Simulation summary

AuInSe2 (P-421m) by HSE06 hybrid DFT -> theoretical minimum direct energy gap 2.62 eV, bandgap calculated with spin–orbit coupling (SOC) 2.28 eV, theoretical smallest same-k valence-to-conduction gap with SOC 2.56 eV